## Bi4V2O11 (C2)
r2SCAN results
nearest-neighbour bond length d(V–O): 1.69 Å
nearest-neighbour bond length d(Bi–O): 2.17 Å

## dimanganese arsenide (Mn2As) (Pnma, orthorhombic)
r2SCAN results
Mn 3d PDOS at E_F (states/eV/Mn atom): 0.36
As 4s PDOS at E_F (states/eV/As atom): 0.005
As 4p PDOS at E_F (states/eV/As atom): 0.049

## AlPt3Sr2Si4 (P-4m2, tetragonal)
r2SCAN results
bulk modulus K: 118 GPa

## C13H9Cl2NO3S (P-1, triclinic)
r2SCAN+rVV10 results
formation energy per atom: -0.2 eV per atom

## Sc3Co4Ga2 (C2/m)
r2SCAN results
mean Sc Bader volume: 12.0 Å^3
mean Co Bader volume: 17.7 Å^3
mean Ga Bader volume: 18.7 Å^3

## NaTi2I6 (C2)
r2SCAN+U+rVV10 results
effective mass of holes in the b direction: 1.8 m0
hole eff. mass (8° from bc-plane normal): 3.6 m0
effective mass of holes at 8° to the c-axis: 15 m0

## MnCa2BaCl8 (P2/m, monoclinic)
r2SCAN+U+rVV10 results
total magnetic moment per atom: 0.4 Bohr magnetons per atom

## Ba4PtCuZn2 (P-6m2)
r2SCAN+rVV10 results
remark: metallic, and in good metals electrons carry most of the heat
bulk-to-shear modulus ratio: 3.03
longitudinal speed of sound: 1.97 km s⁻¹
transverse elastic wave velocity v_t: 0.94 km s⁻¹
Debye velocity: 1.06 km s⁻¹
Debye temperature: 95 K
κ_min: 0.19 W/(m K)